Ge2NBr (Pmn2_1)
functional: rVV10
polycrystalline shear modulus in the Voigt-Reuss-Hill approximation: 17.70 GPa
E_Hill: 43.98 GPa
Poisson's ratio from the Hill-averaged bulk and shear moduli: 0.242

W3Ge2Si4 (I4/mmm)
functional: PET-OMat-S (machine-learned potential)
polycrystalline shear modulus in the Voigt-Reuss-Hill approximation: 142.3 GPa
E_Hill: 344.1 GPa
elastic modulus C11: 334.9 GPa
elastic modulus C12: 140.3 GPa
elastic modulus C13: 101.3 GPa
elastic modulus C33: 420.6 GPa

Mg3Si2GeN3P3 (P31m)
functional: MACE-MPA-0 (machine-learned potential)
polycrystalline shear modulus in the Voigt-Reuss-Hill approximation: 41.46 GPa
E_Hill: 109.1 GPa
highest Gamma-point phonon wavenumber of the calculated cell: 816.2 cm⁻¹
Poisson's ratio from the Hill-averaged bulk and shear moduli: 0.315
speed of sound (longitudinal, polycrystalline): 7.222 km/s
polycrystalline transverse sound velocity: 3.750 km/s

zinc-blende CdTe (F-43m)
functional: PBEsol
polycrystalline shear modulus in the Voigt-Reuss-Hill approximation: 13.89 GPa
E_Hill: 37.49 GPa
elastic modulus C11: 52.61 GPa
elastic modulus C12: 35.92 GPa
elastic modulus C44: 19.55 GPa
Poisson's ratio from the Hill-averaged bulk and shear moduli: 0.349
experimental value: shear modulus 14.2 GPa, Young's modulus 36.5 GPa (polycrystal, 298 K, hot-pressed Irtran), C11 53.5 GPa (300 K), C12 36.8 GPa (298 K), C44 19.6 GPa (zincblende, 77 K), Poisson's ratio 0.4

NiPtCu6 (P-6m2)
functional: EAM (force field)
polycrystalline shear modulus in the Voigt-Reuss-Hill approximation: 56.95 GPa
E_Hill: 150.8 GPa
elastic modulus C11: 241.4 GPa
elastic modulus C12: 124.3 GPa
elastic modulus C13: 76.04 GPa
elastic modulus C33: 254.7 GPa

Si8GeCSn6 (Amm2)
functional: PET-MAD-S 1.6 (machine-learned potential)
polycrystalline shear modulus in the Voigt-Reuss-Hill approximation: 36.54 GPa
E_Hill: 93.09 GPa
highest Gamma-point phonon wavenumber of the calculated cell: 528.2 cm⁻¹
enthalpy of mixing ΔH_mix from the Pmm2 end members Si4GeSn3 and Si4CSn3: -4.025 meV per atom

ZnMg7S6SeTe (Cm)
functional: SevenNet-l3i5+D3(BJ) (machine-learned potential)
polycrystalline shear modulus in the Voigt-Reuss-Hill approximation: 16.08 GPa
E_Hill: 44.02 GPa
highest Gamma-point phonon wavenumber of the calculated cell: 392.6 cm⁻¹
enthalpy of mixing ΔH_mix from the Cm end members Zn8S6SeTe and Mg8S6SeTe: 11.99 meV per atom
Poisson's ratio from the Hill-averaged bulk and shear moduli: 0.369
speed of sound (longitudinal, polycrystalline): 5.250 km/s

Ga3AlIn4S4Se4 (Pm)
functional: MACE-MPA-0+D3(BJ) (machine-learned potential)
polycrystalline shear modulus in the Voigt-Reuss-Hill approximation: 18.41 GPa
E_Hill: 45.35 GPa
highest Gamma-point phonon wavenumber of the calculated cell: 371.4 cm⁻¹
enthalpy of mixing ΔH_mix from the Pm end members InGaSSe and InAlSSe: -9.036 meV per atom
Poisson's ratio from the Hill-averaged bulk and shear moduli: 0.232

zinc-blende CdS (F-43m)
functional: PBE
polycrystalline shear modulus in the Voigt-Reuss-Hill approximation: 17.40 GPa
E_Hill: 47.12 GPa
elastic modulus C11: 66.83 GPa
elastic modulus C12: 47.47 GPa
elastic modulus C44: 25.75 GPa
experimental value: CdS (P63mc): Young's modulus 45 GPa; CdS (hexagonal, P63mc): shear modulus 15 GPa (polycrystal, 293 K)

Ga9Rb2Cs (I-4m2)
functional: PET-OMat-S (machine-learned potential)
polycrystalline shear modulus in the Voigt-Reuss-Hill approximation: 20.14 GPa
E_Hill: 49.02 GPa
elastic modulus C11: 60.60 GPa
elastic modulus C12: 6.75 GPa
elastic modulus C13: 16.26 GPa
elastic modulus C33: 60.54 GPa

SnGe4CSi14 (P1)
functional: MACE-MPA-0 (machine-learned potential)
polycrystalline shear modulus in the Voigt-Reuss-Hill approximation: 38.53 GPa
E_Hill: 97.51 GPa
highest Gamma-point phonon wavenumber of the calculated cell: 467.1 cm⁻¹
enthalpy of mixing ΔH_mix from the P1 end members Ge2CSi7 and SnGe2Si7: -4.785 meV per atom
Poisson's ratio from the Hill-averaged bulk and shear moduli: 0.265
empirically estimated Vickers hardness: 5.818 GPa

SnGe2O6 (C2)
functional: rigid-ion Morse (force field)
polycrystalline shear modulus in the Voigt-Reuss-Hill approximation: 13.48 GPa
E_Hill: 27.25 GPa
highest Gamma-point phonon wavenumber of the calculated cell: 1010 cm⁻¹
Poisson's ratio from the Hill-averaged bulk and shear moduli: 0.011
speed of sound (longitudinal, polycrystalline): 2.731 km/s
polycrystalline transverse sound velocity: 1.920 km/s

Be3Zn3Se3Te2S (P31m)
functional: MACE-MPA-0 (machine-learned potential)
polycrystalline shear modulus in the Voigt-Reuss-Hill approximation: 30.43 GPa
E_Hill: 78.35 GPa
highest Gamma-point phonon wavenumber of the calculated cell: 466.6 cm⁻¹
Poisson's ratio from the Hill-averaged bulk and shear moduli: 0.287
speed of sound (longitudinal, polycrystalline): 4.641 km/s
polycrystalline transverse sound velocity: 2.535 km/s

BiSbSeTe2 (R3m)
functional: SevenNet-l3i5+D3(BJ) (machine-learned potential)
polycrystalline shear modulus in the Voigt-Reuss-Hill approximation: 16.05 GPa
E_Hill: 41.80 GPa
elastic modulus C11: 64.87 GPa
elastic modulus C12: 25.60 GPa
elastic modulus C13: 26.87 GPa
elastic modulus C33: 38.48 GPa

In3AlP2Sb2 (Cm)
functional: PBE
polycrystalline shear modulus in the Voigt-Reuss-Hill approximation: 26.52 GPa
E_Hill: 67.21 GPa
highest Gamma-point phonon wavenumber of the calculated cell: 380.9 cm⁻¹
enthalpy of mixing ΔH_mix from the Cm end members In2PSb and Al2PSb: 10.14 meV per atom
Poisson's ratio from the Hill-averaged bulk and shear moduli: 0.267
empirically estimated Vickers hardness: 4.005 GPa

Si3GeC2 (Cc)
functional: PBEsol
polycrystalline shear modulus in the Voigt-Reuss-Hill approximation: 116.9 GPa
E_Hill: 278.9 GPa
Poisson's ratio from the Hill-averaged bulk and shear moduli: 0.193
empirically estimated Vickers hardness: 17.65 GPa
speed of sound (longitudinal, polycrystalline): 9.001 km/s
polycrystalline transverse sound velocity: 5.550 km/s

Fe7NiB4 (Amm2)
functional: SevenNet-l3i5 (machine-learned potential)
polycrystalline shear modulus in the Voigt-Reuss-Hill approximation: 106.5 GPa
E_Hill: 275.4 GPa
highest Gamma-point phonon wavenumber of the calculated cell: 516.6 cm⁻¹
enthalpy of mixing ΔH_mix from the I4/mcm end members Ni2B and Fe2B: 30.5 meV per atom

ZrHfS2O2 (Cmmm)
functional: SevenNet-0 (machine-learned potential)
polycrystalline shear modulus in the Voigt-Reuss-Hill approximation: 49.62 GPa
E_Hill: 131.8 GPa
highest Gamma-point phonon wavenumber of the calculated cell: 606.5 cm⁻¹
Poisson's ratio from the Hill-averaged bulk and shear moduli: 0.328
speed of sound (longitudinal, polycrystalline): 5.750 km/s
polycrystalline transverse sound velocity: 2.908 km/s

In2TeSe (P6_3mc)
functional: SevenNet-l3i5+D3(BJ) (machine-learned potential)
polycrystalline shear modulus in the Voigt-Reuss-Hill approximation: 10.08 GPa
E_Hill: 27.01 GPa
elastic modulus C11: 48.45 GPa
elastic modulus C12: 24.11 GPa
elastic modulus C13: 17.51 GPa
elastic modulus C33: 40.61 GPa

NbTaScLaO8 (Cm)
functional: SevenNet-l3i5 (machine-learned potential)
polycrystalline shear modulus in the Voigt-Reuss-Hill approximation: 40.91 GPa
E_Hill: 105.4 GPa
highest Gamma-point phonon wavenumber of the calculated cell: 874.3 cm⁻¹
Poisson's ratio from the Hill-averaged bulk and shear moduli: 0.288
speed of sound (longitudinal, polycrystalline): 4.871 km/s
polycrystalline transverse sound velocity: 2.659 km/s

Ga3AlLa4O12 (R-3)
functional: MACE-MPA-0 (machine-learned potential)
polycrystalline shear modulus in the Voigt-Reuss-Hill approximation: 84.89 GPa
E_Hill: 219.4 GPa
highest Gamma-point phonon wavenumber of the calculated cell: 674.3 cm⁻¹
enthalpy of mixing ΔH_mix from the R-3c end members LaGaO3 and LaAlO3: 3.650 meV per atom
Poisson's ratio from the Hill-averaged bulk and shear moduli: 0.292
speed of sound (longitudinal, polycrystalline): 6.490 km/s

CdMg2O3 (P2_1/m)
functional: SevenNet-l3i5+D3(BJ) (machine-learned potential)
polycrystalline shear modulus in the Voigt-Reuss-Hill approximation: 77.14 GPa
E_Hill: 197.7 GPa
Poisson's ratio from the Hill-averaged bulk and shear moduli: 0.281
speed of sound (longitudinal, polycrystalline): 6.838 km/s
polycrystalline transverse sound velocity: 3.773 km/s
Θ_D (elastic): 568.5 K

GaAl3PSb2As (Pm)
functional: PET-MAD-S 1.6 (machine-learned potential)
polycrystalline shear modulus in the Voigt-Reuss-Hill approximation: 33.42 GPa
E_Hill: 84.80 GPa
highest Gamma-point phonon wavenumber of the calculated cell: 398.2 cm⁻¹
enthalpy of mixing ΔH_mix from the Amm2 end members GaAl3PSb3 and GaAl3PAs3: 19.46 meV per atom

Sn2CuAuPd (P3m1)
functional: PET-OMAD-S (machine-learned potential)
polycrystalline shear modulus in the Voigt-Reuss-Hill approximation: 18.16 GPa
E_Hill: 51.48 GPa
elastic modulus C11: 130.8 GPa
elastic modulus C12: 103.7 GPa
elastic modulus C13: 75.21 GPa
elastic modulus C33: 169.0 GPa

LuLa2Cs3S6 (C2/m)
functional: PET-OMat-S (machine-learned potential)
polycrystalline shear modulus in the Voigt-Reuss-Hill approximation: 21.48 GPa
E_Hill: 54.14 GPa
highest Gamma-point phonon wavenumber of the calculated cell: 246.1 cm⁻¹
enthalpy of mixing ΔH_mix from the R-3m end members CsLuS2 and CsLaS2: 9.814 meV per atom
Poisson's ratio from the Hill-averaged bulk and shear moduli: 0.260
speed of sound (longitudinal, polycrystalline): 3.795 km/s

AlSc3N4 (Pm-3m)
functional: SevenNet-0 (machine-learned potential)
polycrystalline shear modulus in the Voigt-Reuss-Hill approximation: 121.8 GPa
E_Hill: 307.3 GPa
enthalpy of mixing ΔH_mix from the Fm-3m end members ScN and AlN: 87.56 meV per atom
Poisson's ratio from the Hill-averaged bulk and shear moduli: 0.261
speed of sound (longitudinal, polycrystalline): 9.492 km/s
polycrystalline transverse sound velocity: 5.395 km/s

AuGaTe2 (R3m)
functional: MACE-MPA-0 (machine-learned potential)
polycrystalline shear modulus in the Voigt-Reuss-Hill approximation: 10.12 GPa
E_Hill: 27.77 GPa
elastic modulus C11: 51.53 GPa
elastic modulus C12: 31.33 GPa
elastic modulus C13: 24.55 GPa
elastic modulus C33: 62.64 GPa

SnCdP2 (R3m)
functional: MACE-MPA-0 (machine-learned potential)
polycrystalline shear modulus in the Voigt-Reuss-Hill approximation: 14.46 GPa
E_Hill: 39.78 GPa
elastic modulus C11: 79.84 GPa
elastic modulus C12: 51.47 GPa
elastic modulus C13: 31.99 GPa
elastic modulus C33: 87.74 GPa

SnSi5C6 (P3m1)
functional: PBE
polycrystalline shear modulus in the Voigt-Reuss-Hill approximation: 154.4 GPa
E_Hill: 365.1 GPa
elastic modulus C11: 422.9 GPa
elastic modulus C12: 86.52 GPa

PbSn3Se2S2 (P4/mmm)
functional: LDA
polycrystalline shear modulus in the Voigt-Reuss-Hill approximation: 33.30 GPa
E_Hill: 85.30 GPa
Poisson's ratio from the Hill-averaged bulk and shear moduli: 0.281
speed of sound (longitudinal, polycrystalline): 4.069 km/s
polycrystalline transverse sound velocity: 2.246 km/s
Θ_D (elastic): 255.9 K

RbKH2 (R-3m)
functional: PET-OMAD-S (machine-learned potential)
polycrystalline shear modulus in the Voigt-Reuss-Hill approximation: 8.63 GPa
E_Hill: 20.78 GPa
elastic modulus C11: 24.49 GPa
elastic modulus C12: 5.13 GPa
elastic modulus C13: 6.61 GPa
elastic modulus C33: 19.90 GPa

RuIr3Se8 (R-3)
functional: MACE-MPA-0 (machine-learned potential)
polycrystalline shear modulus in the Voigt-Reuss-Hill approximation: 95.34 GPa
E_Hill: 238.2 GPa
highest Gamma-point phonon wavenumber of the calculated cell: 247.5 cm⁻¹
enthalpy of mixing ΔH_mix from the Pa-3 end members RuSe2 and IrSe2: -15.96 meV per atom
Poisson's ratio from the Hill-averaged bulk and shear moduli: 0.249
speed of sound (longitudinal, polycrystalline): 5.391 km/s